| Crystal | Symmetry | Functional | Near-Fermi-level density of states (DOS, window half-width ≈ 0.4 eV) [states/eV per atom] |
|---|---|---|---|
| Rh3Ir | P63/mmc | DFT-r2SCAN | 1.531 |